* VWRh6 [P-6m2]: r2SCAN meta-GGA cell length a 5.426 angstrom, lattice parameter c 4.313 angstrom
* (10-10) FeNi2 surface [#189], slab thickness = 5.9 Å: HSE12 (remark: doubtful: the cells may be in different spin or electronic states, so their differences needn't come from the stated change) work function Φ 4.5 eV
* Zr6RuBi2 [#157], Zr-site Ta (13-fold site), 1 in every 18 substituted: r2SCAN meta-GGA electronic density of states near the Fermi level (within about 0.4 eV) 0.821 states/eV per atom
* (110) Fe5Pt4Pd surface [#10], slab thickness = 4.6 Å: PET-OMat-S (machine-learned potential) surface energy 1.9 J/m^2
* Rb2NaHgF6 [Fm-3m], Cd substituting for Hg, 1 in 4: r²SCAN+SOC (remark: doubtful: it includes the strain energy of another functional's geometry) substitutional energy -2.3 eV
* indium niobate (InNbO4) [#30], neutral interstitial Nb, periodic cell with 24 atoms: DFT-LDA (remark: doubtful) total spin moment per cell 0.003 μ_B, highest spin moment of any atom 0.000 μ_B
* (110) LaPtAs surface [#109], slab thickness = 8.9 Å: r²SCAN+SOC E_vac − E_CBM 3.6 eV
* Ba2PdCuN [#123], N-site Cl, 1 in every 6 substituted: r²SCAN+SOC substitutional energy -0.9 eV
* HfCrP [#62]: rMS-RPBEl electronic density of states near the Fermi level (within about 0.4 eV) 0.695 states/eV per atom, spin polarisation of the electronic states near the Fermi level 38.89 %, highest spin moment of any atom 1.186 μ_B
* In3Al2As2Sb3 [#8], Al-site Cd (site 2 of 2), 1 in every 6 substituted: DFT-LDA (remark: doubtful: it includes the strain energy of another functional's geometry) substitutional energy 0.3 eV
* LaPd8Ni4 [I4/mmm], neutral N interstitial, 26-atom cell, from the pure elements: r2SCAN meta-GGA energy of formation 1.1 eV
* (010) V9W surface [#11], slab thickness = 6.3 Å: GGA-PBEsol electronic density of states near the Fermi level (within about 0.2 eV) 1.472 states/eV per atom
* Y2ScGaN4 [#12], neutral missing Y atom, periodic cell with 32 atoms: r²SCAN+D3(BJ) (remark: doubtful: the moment doesn't fit the electron count, so bands are partly filled on this k-mesh) total spin moment per cell 2.851 μ_B, highest spin moment of any atom 0.644 μ_B
* YIr2Si2 [#67], Y-site Ta, 1 in every 6 substituted: r2SCAN meta-GGA substitutional energy 3.1 eV
* NaC4N3 [P-1]: HSE06 hybrid DFT calculated largest Eg near the Fermi energy 4.869 eV, calculated occupied-unoccupied gap 4.869 eV
* (11-20) TaNb2WC4 surface [#160], slab thickness = 4.7 Å: HSEsol calculated band gap 0.0 eV
* LuBi3O6 [#148], Lu-site Y (site 1 of 2), 1 in every 4 substituted: r2SCAN meta-GGA calculated largest Eg near the Fermi energy 2.747 eV, calculated occupied-unoccupied gap 2.747 eV
* Zn3Mo2O9 [#11], Mo-site vanadium (site 1 of 2), 1 in every 4 substituted: HSE06 hybrid DFT (remark: doubtful: a label or description may not fit the structure that was computed) calculated largest Eg near the Fermi energy 3.896 eV
* (110) TiTaNbRh surface [#216], slab thickness = 4.5 Å: MACE-MPA-0 (machine-learned potential) surface energy 2.1 J/m^2
* CrGaAl2 [#139], neutral Cr-on-Ga antisite defect, periodic cell with 32 atoms: GGA-PBEsol electronic density of states near the Fermi level (within about 0.4 eV) 0.489 states/eV per atom, spin polarisation of the electronic states near the Fermi level 8.28 %, total spin moment per cell 2.608 μ_B, highest spin moment of any atom 2.240 μ_B
* (11-20) MgCd2Zn2Se5 surface [#160], slab thickness = 8.3 Å: DFT-LDA calculated smallest valence-to-conduction band gap at the same k-point 1.579 eV
* Ga7P3As4 [#44], neutral P-on-As antisite defect (site 1 of 4), periodic cell with 28 atoms: HSE06 hybrid DFT calculated largest Eg near the Fermi energy 1.915 eV, calculated occupied-unoccupied gap 1.915 eV
* (101) Sr2CaAu2 surface [#127], slab thickness = 11.8 Å: GGA-PBEsol electronic density of states near the Fermi level (within about 0.2 eV) 0.653 states/eV per atom
* Hf2NiGe2 [#12]: BLYP (remark: doubtful: it includes the strain energy of another functional's geometry) ΔHf -0.5 eV per atom